DFT results

C12H11Cl3CoN6 in P-1, at 1 GPa by r2SCAN+D3(BJ) -> lowest optical phonon at the zone centre (negative if imaginary) 18.50 cm⁻¹
BiSbSe3 in C2/m by SG4 -> lowest optical phonon at the zone centre (negative if imaginary) -74.03 cm⁻¹
C6H14O5 in C2, at 3 GPa by HSE06+D3(BJ) -> lowest optical phonon at the zone centre (negative if imaginary) 76.84 cm⁻¹
Ni2CaGeSi in P4/nmm by MACE-MPA-0 (machine-learned potential) -> lowest optical phonon at the zone centre (negative if imaginary) 86.06 cm⁻¹
ZnMn5 in Cmmm by PBEsol -> lowest optical phonon at the zone centre (negative if imaginary) 173.4 cm⁻¹
Ta7Ge in Pm-3 by HSE06 -> lowest optical phonon at the zone centre (negative if imaginary) 91.46 cm⁻¹
Al2Cu2NiPtTa2 in P-4m2 by PBEsol -> lowest optical phonon at the zone centre (negative if imaginary) 31.03 cm⁻¹
Y5Si2O12 in C2/m by SevenNet-0 (machine-learned potential) -> lowest optical phonon at the zone centre (negative if imaginary) 114.3 cm⁻¹
Cs2Cd2SbBi in P4mm by PBEsol -> lowest optical phonon at the zone centre (negative if imaginary) 22.61 cm⁻¹
C18H10Cl2O2S2 in P-1, -1.2% uniaxial strain along [100] by r2SCAN+D3(BJ) -> lowest optical phonon at the zone centre (negative if imaginary) 57.27 cm⁻¹
AgLi3H4Se4 in P2 by PET-OMAD-S (machine-learned potential) (remark: doubtful: it relaxed to a cell whose proportions differ from the given one's by over 8%) -> lowest optical phonon at the zone centre (negative if imaginary) 39.98 cm⁻¹
Au3La3Sb2AsH3 in R3 by PBEsol -> lowest optical phonon at the zone centre (negative if imaginary) 48.09 cm⁻¹